Calculations on Sb_Ge in a puckered GeSe single layer without substrate with r²SCAN+rVV10 (remark: the same atoms are lower as another defect; an unsure charge correction; such values missed their lab check) yield a (-1/-2) charge transition level above the VBM of 2.03 eV, a (-1/-2) charge transition level below the CBM of -0.43 eV and a (-1/-2) charge transition level relative to the vacuum level of -2.96 eV.
With HSE, we obtain for a substitutional O impurity at the C site in 4H-SiC (space group P63mc) (minimum-energy configuration at every charge state) (remark: not checked against measurements) a (+2/+1) charge transition level above the VBM of 2.07 eV, a pressure coefficient of the (+2/+1) transition level relative to the valence band maximum of 17 meV/GPa and a pressure coefficient of the (+2/+1) transition level relative to the conduction band, as depth below the CBM of -14 meV/GPa.
With HSE, we obtain for interstitial As in MgAl2O4 spinel (space group Fd-3m) (remark: a lower state may be missing; a charge may not be stable; the host's gap may be too narrow; this method missed its lab check) a (+3/+2) charge transition level above the VBM of 3.68 eV, a (+3/+2) charge transition level below the CBM of 3.50 eV, a (+2/+1) charge transition level above the VBM of 3.81 eV, a (+2/+1) charge transition level below the CBM of 3.38 eV, a (+1/0) charge transition level above the VBM of 4.01 eV and a (+1/0) charge transition level below the CBM of 3.17 eV.
Calculations on a W interstitial defect in ordered InAs0.25P0.75 (space group P-43m) (atomically ordered alloy) with r²SCAN+rVV10 with HSE06 band edges (remark: a lower state may be missing; spin-orbit coupling matters here, and is left out; less sure for a partly filled d or f shell; a charge may not be stable; an unsure finite-size correction) yield a (+4/+3) charge transition level above the VBM of 0.17 eV and a (+4/+3) charge transition level below the CBM of 0.98 eV.